{"compound": "surface step Rh(acac)3* → Rh(CH3C(O)CHC(CH2)O)(acac)2* + H* on a slab of Rh(211) carrying 1.1 preadsorbed acetylacetonate per nm²", "system": "1.78 nm² cell, acac: acetylacetonate", "method": "harmonic transition-state theory on RPBE//rev-vdW-DF2", "remark": "the barrier may be too high, as the path starts above the reactants' lowest state; may be too fast, as any rise to the separated fragments isn't counted; the reactant is unbound in this method, so this means little", "log10 of the forward rate coefficient in s⁻¹ at 200 °C": -8.3, "log10 of the forward rate coefficient in s⁻¹ at 300 °C": -4.8, "log10 of the forward rate coefficient in s⁻¹ at 400 °C": -2.4}
{"compound": "monoclinic ZrO2", "space_group": "P21/c", "system": "Co on Zr's site, charge -2, spin 3/2, about C1 symmetry, nucleus: O with 2 Zr at 1.99 to 2.07 Å and 1 Co at 2.10 Å, 2.1 Å from the atom with the most spin", "method": "hybrid DFT (HSE06)", "¹⁷O principal hyperfine coupling constant (smallest in magnitude) [MHz]": -10.3, "principal component of A(¹⁷O) with the second-largest magnitude [MHz]": -10.4, "principal component of A(¹⁷O) with the largest absolute value [MHz]": -17.1, "core spin-polarisation contribution to A_iso(¹⁷O) [MHz]": 1.08}
{"compound": "polar Pca2₁ phase of HfO2 with 6.25 cat.% Er and compensating vacancies on 1.56% of O sites", "system": "(001)-oriented film at -2% epitaxial strain, biaxial, one Hf30Er2O63 special quasirandom structure, uniform switching through the t-phase", "method": "DFT (PBEsol)", "remark": "not checked against measurements", "ferroelectric switching barrier [meV per formula unit]": 57.6, "total energy change on polarization reversal with the dopant configuration frozen [meV per formula unit]": 16.6, "ferroelectric polarization Ps along c, half of the total reversal 2P_s [μC/cm2]": 55.0}
{"compound": "a-Ga-Zn-O (cation ratio Ga:Zn = 2:1)", "system": "O atom (bonded to 1 Ga and 3 Zn; to 1 Ga and 2 Zn without the defect; 2.69 Å from the defect) at interstitial H (charge -1; as H on metal; nearest metals Ga at 1.6 Å, Zn at 1.8 Å, Ga at 2.9 Å, Ga at 3.2 Å and Zn at 3.2 Å)", "method": "DFT (r2SCAN)", "remark": "such values missed their lab check; a learned potential made the glass; usually not the lowest form at this charge; the sign means little, as η is near 1", "NQCC C_Q for ¹⁷O [MHz]": 3.56, "ηQ": 0.92}
{"compound": "amorphous indium gallium zinc oxide with an atomic ratio of In:Ga:Zn = 1:1:2", "system": "In atom (with a share of the trapped electrons; neighbours O at 2.14, 2.20, 2.31 and 2.34 Å; nearest metal Zn at 2.75 Å; 1.69 Å from the defect) at an O vacancy with one H 4.3 Å away (charge -1; as H on metal; the missing O was bonded to 2 In and 2 Zn; the metals nearest to the vacant site are In at 1.7 Å, Zn at 1.9 Å, Zn at 2.0 Å, Zn at 2.6 Å and Zn at 3.3 Å)", "method": "DFT (r2SCAN)", "remark": "not checked against measurements; a learned potential made the glass; it may ionize in a larger cell; metals trap two of the electrons, and in HSE06 such forms are almost never as stable as charge +1; includes a lasting rearrangement of the glass; without the cell's charged background, about 0.2 eV higher per unit of positive charge; with the core hole its sign may differ", "initial-state In 1s binding energy relative to the average for indium in the defect-free film [eV]": 0.38, "In 1s binding energy shift without final-state effects, relative to the same atom in the absence of the defect [eV]": 0.05}
{"compound": "HfZrO4", "space_group": "Pc", "system": "Ti_Hf-F_O pair, polar orthorhombic phase, Hf and Zr in alternate (001) planes, charge +2, spin 1/2, on the O site with 1 Hf and 2 Zr at a mean 2.11 Å, about C1 symmetry, nucleus: O with 1 Ti at 1.88 Å, 1 Zr at 2.28 Å and 1 Hf at 2.53 Å, 2.22 Å from the atom with the most spin", "method": "r²SCAN on HSE06 geometries", "remark": "in a test radical the isotropic part was over 25% off the all-electron value", "Fermi contact hyperfine coupling a_iso of ¹⁷O [MHz]": -68.1, "anisotropic part b of the ¹⁷O hyperfine interaction (A∥ = a_iso + 2b) [MHz]": -62.3}
{"compound": "polar Pca2₁ phase of Hf0.5Zr0.5O2 with 6.25 cat.% Lu and compensating vacancies on 1.56% of O sites", "system": "Hf15Zr15Lu2O63 SQS supercell, one configuration, matched to the polar phase's (001) plane at +2% biaxial strain, own lowest-energy orientation", "method": "r²SCAN+rVV10", "average effective coordination number of Lu": 6.3, "average bond length of Lu [Å]": 2.230, "average effective coordination number of Hf": 6.6, "average bond length of Hf [Å]": 2.139, "average effective coordination number of Zr": 6.5, "average bond length of Zr [Å]": 2.149}
{"compound": "OH-terminated amorphous HfO2 (6.7 OH nm⁻²)", "system": "C atom (in C12H33HfN4; bonded to 3 H and C; one of 4 alike) of reacted Hf(NEtMe)4 (turned into C12H33HfN4 (with H from the slab, on O)), 0.42 nm⁻² coverage", "method": "PBEsol ΔSCF on r²SCAN+rVV10 geometries", "remark": "its lab check passed, but had no case like this; one small patch, and a learned potential made the glass; other products may be lower", "EB(C 1s) (adsorbate-free surface E_vac = 0, calibrated to one experimental line) [eV]": 289.37}
{"compound": "α-Al2O3", "space_group": "R-3c", "system": "point defect Ni_Al, total magnetic moment 1 μB for q = 0 and 2 μB for q = -1", "method": "HISS", "remark": "such values missed their lab check", "relaxation energy in charge state 0, from the equilibrium geometry of charge state -1 [eV]": 1.38, "Huang–Rhys factor for lattice relaxation after the charge-state change -1 → 0, evaluated in charge state 0": 19, "effective phonon energy at charge 0, 0/-1 configuration coordinate [meV]": 66, "relaxation energy in charge state -1, from the equilibrium geometry of charge state 0 [eV]": 1.53, "Huang–Rhys factor for lattice relaxation after the charge-state change 0 → -1, evaluated in charge state -1": 21, "effective phonon energy at charge -1, 0/-1 configuration coordinate [meV]": 64}
{"compound": "CH3N* dissociation into CH3* + N* on ScSi(010) (Sc/Si termination, c < a < b setting)", "method": "harmonic transition-state theory on optB88-vdW//rev-vdW-DF2", "remark": "the same calculation in rev-vdW-DF2 missed its lab check on barriers", "log10 of the forward rate coefficient in s⁻¹ at 200 °C": -1.1, "log10 of the forward rate coefficient in s⁻¹ at 300 °C": 1.5, "log10 of the forward rate coefficient in s⁻¹ at 400 °C": 3.4, "base-10 logarithm of the per-site reverse rate constant in s⁻¹ at 300 °C and unit coverages": -4.5}
{"compound": "tetragonal Ti2CN", "space_group": "I4_1/amd", "system": "point defect Fe_Ti, ordered alloy", "method": "optB86b-vdW on r²SCAN geometries", "Fe magnetic moment [μB]": 2.26}
{"compound": "ZrCl4* + AlI3* → AlClI3* + ZrCl3* over Al-terminated ZrAl3(110) in the D0_23 structure", "method": "rev-vdW-DF2", "remark": "a lower path, on which other bonds change too, may exist; a much lower path may exist; further bonds break past the saddle", "dTS(Zr-Cl), breaking bond [Å]": 4.35, "TS Cl···Al distance (bond formation) [Å]": 2.86, "ν‡ (magnitude of the imaginary frequency, fixed slab) [cm^-1]": 68, "q_ads(TS), net Bader charge [e]": -2.42, "zero-point energy correction to the forward activation energy [eV]": -0.02}
{"compound": "the reaction Ru(PhEt)(chd)(g) + 28 H2O(g) → Ru(s) + 14 CO2(g) + 37 H2(g)", "system": "PhEt: ethylbenzene, chd: 1,3-cyclohexadiene", "method": "optB88-vdW//rev-vdW-DF2", "remark": "this method missed its lab check, putting depositions too far uphill", "reaction energy (electronic) [eV]": 11.40, "ΔG_rxn (200 °C, each gas at 1 bar) [eV]": -6.45, "ΔG_rxn (300 °C, each gas at 1 bar) [eV]": -8.80, "ΔG_rxn (400 °C, each gas at 1 bar) [eV]": -11.26}
{"compound": "Ge", "space_group": "Fd-3m", "system": "Te on Ge's site at the perfect screw dislocation, Burgers vector 1/2⟨110⟩, line along ⟨110⟩, core structure: glide set, reconstructed with a double period, one defect per 16.1 Å of line", "method": "dielectric-dependent r²SCAN hybrid on r²SCAN geometries", "remark": "the same calculation in r2SCAN missed its lab check in Si; the clean core has a lower form, which was corrected for; an electronic state is unsure", "binding energy of the defect to the dislocation, positive for attraction, Fermi level 48% of the way from VBM to CBM, charge state 0 at the core vs +2 in the bulk [eV]": 1.08}
{"compound": "InGaZnO4", "space_group": "P2/m", "system": "N on O's site next to Si on Ga's site, with its cations ordered, on the O site with 2 Ga + 2 Zn neighbours at a mean 2.03 Å, net spin 1 μB at charge +3 and 0 μB at charge +2", "method": "HISS", "remark": "the pair isn't bound at some charges", "ΔQ (+3/+2) [amu^½ Å]": 4.25, "maximum displacement of any atom between the q = +3 and q = +2 geometries [Å]": 0.41}
{"compound": "gaseous Mn(OAc)2", "system": "name: bis(acetato)manganese", "method": "G0W0@ωB97X-D3(BJ)//ωB97X-D3(BJ)", "remark": "not checked against measurements", "vertical ionization energy from occupied level 19 (counted from the HOMO, degenerate levels as one) [eV]": 30.2, "vertical ionization energy from occupied level 20 (counted from the HOMO, degenerate levels as one) [eV]": 33.3}